## In3Ga3Al2As8 (R3m), neutral Al-on-In antisite (site 1 of 3), 64-atom cell, from the pure elements
HSE06 results
remark: doubtful: it includes the strain energy of another functional's geometry
E_f: -0.7 eV

## Cr3B2 (P4/mbm), (101) surface, 7.6 Å film
r2SCAN results
remark: doubtful: the cells may be in different spin or electronic states, so their differences needn't come from the stated change
density of electronic states g(E) within roughly 0.2 eV on either side of the Fermi level: 0.774 states/eV per atom

## CN5O2Rb (#1), Ba substituting for Rb (BaRb), 1 of 4 replaced
r2SCAN50 results
calculated HOMO-LUMO energy gap ΔEHL: 4.374 eV
net μ_spin per cell: 1 μB
maximum local spin moment: 0.306 μB

## PbS2 (Pa-3), (110) surface, 9.7 Å film
r2SCAN results
surface energy γ: 0.3 J/m^2

## F6K2NaSc, (100) slab, ca. 12 Å thick
HSE06 results
calculated lowest direct band-gap energy E_dir: 6.893 eV

## c-Hf3N4, neutral vacant N site (VN), 28-site supercell, μ_N at the N-rich limit
SCAN results
remark: doubtful: it includes the strain energy of another functional's geometry
E_f: 3.9 eV

## La2SSe2 (Cmcm)
HSE06 results
median energy of optical transitions: 5.511 eV

## Pb3SSe3Sn (#8), (010) surface plane, 10.6-Å-thick slab
HSE06 results
calculated lowest direct band-gap energy E_dir: 1.237 eV

## 6H-BaO3Ru (#194), Cl substituting for O (ClO) (site 1 of 2), 1 of 18 replaced
HSE06 results
density of electronic states g(E) within roughly 0.4 eV on either side of the Fermi level: 0.295 states/eV per atom

## TiRhAs, (110) film, about 8 Å thick (on the ordered crystal's own axes), with Sb for the outermost As
HSE06 results
CBM depth below vacuum: 4.0 eV

## YIrAl4Si2 (P4/mmm), Ni substituting for Ir, 1 in 4
MS-PBEl results
remark: doubtful: it includes the strain energy of another functional's geometry
ΔE_sub: 1.2 eV

## Co2Y6Zn (#71), Mn substituting for Co (MnCo) (9-fold site), 1 of 8 replaced
MACE-MPA-0 (machine-learned potential) results
ΔE_sub: 0.9 eV

## Al2Co2IrRhTi2 (#115), Nb substituting for Ti (NbTi), 1 of 8 replaced
r2SCAN+rVV10 results
density of electronic states g(E) within roughly 0.4 eV on either side of the Fermi level: 0.319 states/eV per atom
spin polarization ratio near the Fermi energy: 96.54 %
net μ_spin per cell: 9 μB
maximum local spin moment: 1.355 μB

## Cu2ZnZr (#225), (110) surface plane, 8.7-Å-thick slab
PBEsol results
surface energy γ: 1.9 J/m^2

## AlCoCuTi (#216), Zn substituting for Cu (ZnCu), 1 of 8 replaced
r2SCAN results
density of electronic states g(E) within roughly 0.4 eV on either side of the Fermi level: 0.699 states/eV per atom

## zinc blende AlAs, neutral Al antisite on the As site (AlAs), 54-site supercell, μ_Al at the Al-rich limit
r2SCAN results
remark: doubtful
E_f: 2.8 eV